Computed values

HSE06 on r2SCAN geometries run on a-InGaO (In:Ga = 1:5), Ga atom (neighbours O at 1.84, 1.88, 1.94, 1.95 and 2.30 Å; nearest metal Ga at 2.81 Å; 4.32 Å from the defect) at an O vacancy with one H 3.0 Å away (charge 0; as H on metal; the missing O was bonded to 3 Ga; the metals nearest to the vacant site are Ga at 1.6 Å, Ga at 1.8 Å, Ga at 2.2 Å, Ga at 3.5 Å and Ga at 3.5 Å) (remark: a learned potential made the glass; this form is never the stable one in HSE06) finished: spin-up minus spin-down s-electron count in the atomic PAW sphere = 0.003 electrons, p spin population ρp inside the atom's PAW sphere = 0.003 electrons, net spin of d character in the atom's projector augmented-wave sphere = 0.001 electrons
r2SCAN+rVV10 run on hydroxyl-covered (0001) face of alpha-Al2O3 with 15.3 bridged OH groups/nm², band of the rock of CH3 bonded to N (the 3rd highest in wavenumber of 3 such; 2 modes per cell) at the reacting site after the step O-H* + SiMe2(NMe2)2 → O-SiMe2(NMe2)* + HNMe2, A_cell = 1.4 nm² (remark: the product may have lower forms) finished: contrib. of named motion to band = 76 %
DD-RSH-CAM run on ordered AlSb0.5As0.5 (#115), point defect F_{i}, alloy with ordered site occupancies (remark: a lower state may be missing; this method missed its lab check) finished: most positive stable charge state = 1 e, lowest stable charge state = -1 e
r2SCAN+rVV10 run on zinc blende ZnO with Se on 8.33% of the anion sites, fully relaxed Zn48O44Se4 supercell (remark: not checked against measurements) finished: lattice constant a = 4.622 Å
r2SCAN+rVV10 run on a shorted capacitor of polar (Pca21) HfO2 (001) between RhAl(110) electrodes, 8 cation planes thick, CsCl-type RhAl strained to fit the film, abrupt single-domain model, polarization counted from cubic fluorite, polarized from bottom to top, with one O moved from the film's outermost layer into the electrode at the top interface, one per 79 Å², neutral cell (remark: not checked against measurements; an electrode reconstructed) finished: distance of the closest rhodium atom from the vacancy site in the optimised geometry = 1.71 Å, distance of the closest oxygen atom from the vacancy site in the optimised geometry = 2.33 Å, distance of the closest hafnium atom from the vacancy site in the optimised geometry = 1.73 Å, distance of the closest aluminum atom from the vacancy site in the optimised geometry = 2.48 Å, relaxed O–Rh nearest-neighbor distance of the moved O = 2.27 Å, distance from the moved O to the nearest O (after relaxation) = 2.61 Å
LAK on r2SCAN geometries run on amorphous phase of In-Ga-Zn-O with 2:3:1 cation stoichiometry, O atom (bonded to 1 In, 2 Ga and 1 Zn; 2.73 Å from the defect) at an O vacancy holding two H (charge +2; as one H on metal and a hydroxyl; the missing O was bonded to 1 In and 2 Ga; nearest metals Ga at 1.9 Å, In at 1.9 Å, Ga at 3.1 Å, Ga at 3.2 Å and Ga at 3.6 Å) (remark: such values missed their lab check; a learned potential made the glass; includes a lasting rearrangement of the glass) finished: ¹⁷O C_Q = 2.40 MHz
PBE0-D3(BJ)//ωB97X-D3(BJ) run on intermediate of the gas-phase ligand exchange Sc(MeCp)3 + AlCl3 → Sc(MeCp)2Cl + Al(MeCp)Cl2, singlet state, after bond formation but before bond cleavage (remark: not checked against measurements) finished: H(298 K) − ΣH(free reactants, 298 K) = -166.7 kJ/mol
HSE06-D3(BJ) on r2SCAN+rVV10 geometries run on an antiparallel bilayer of GaSe-type AlSe on PtSe2 midway between AbC AccA and AbC BaaB stacking, sites lettered from the bottom, anions in capitals, strained to a common lattice (remark: not checked against measurements; sensitive to the layer spacing, which this method didn't relax) finished: energy relative to AbC AccA stacking = 27.60 meV per unit cell
r2SCAN+rVV10 run on α-cristobalite SiO2(101) with 4.9 single silanols per nm², reaction Sn-O-H* + ZrCl4 → Sn-O-ZrCl3* + HCl (next cycle's ligand exchange; following O-H* + SnCl4 → O-SnCl3* + HCl and then O-SnCl3* + H2O → O-SnCl2(OH)* + HCl and then O-SnCl2(OH)* + H2O → O-SnCl(OH)2* + HCl and then O-SnCl(OH)2* + H2O → O-Sn(OH)3* + HCl; the grafted Sn is bonded to one O and one OH of the surface), 1.63 nm² cell (remark: the starting surface has a lower form) finished: vacuum-aligned highest occupied eigenvalue of the initial slab = -7.86 eV, position of the initial slab's lowest empty electronic state relative to E_vac = -2.91 eV, out-of-plane dipole moment change per cell from the starting surface to the transition state (outward positive) = -0.55 e Å
r2SCAN-D4/SMD//B3LYP-D4 with 12 explicit outer waters run on ligand substitution in aqueous medium ([TaO(OH)3(H2O)2] + C6H9N3O2 ⇄ [TaO(C6H8N3O2)(OH)2] + 3 H2O), ligand, in any protonation state: L-histidinate (remark: not checked against measurements, and ωB97M-V/SMD's mean absolute error on binding constants is 2.5 log units) finished: common logarithm of the reaction equilibrium constant at 25 °C = -1.0
r²SCAN run on amorphous In-Zn oxide (In:Zn = 2:1), Zn atom (bonded to 4 O; 4.00 Å from the defect) at an O vacancy holding one H (charge +1; as H on metal; the missing O was bonded to 4 In; nearest metals In at 2.1 Å, In at 2.2 Å, In at 2.4 Å, In at 2.8 Å and Zn at 3.7 Å) (remark: not checked against measurements; a learned potential made the glass; the structure isn't a minimum in HSE06; without the cell's charged background, about 0.2 eV higher per unit of positive charge; with the core hole its sign may differ) finished: Zn 1s BE shift (initial state only) vs. mean Zn BE of the defect-free film = -0.09 eV, initial-state Zn 1s core-level binding energy shift relative to the same atom in the defect-free structure = 0.13 eV
HSE06-D3(BJ)//r2SCAN+rVV10 run on alpha-AlF3 (01-12) slab with one surplus AlF3 formula unit on the surface, ligand transfer F* + GeCl4 → Cl* + GeFCl3, which hands Cl to the added Al atom (originally bonded to 5 F), A = 1.92 nm² per surface cell (remark: not checked against measurements) finished: energy of adsorption before the reaction step (negative if bound) = -0.66 eV, reaction energy from the separated reactants to the adsorbed products, before desorption = 0.25 eV, ΔEr between separated reactants and separated products, surface in its lowest-lying structure found = 0.40 eV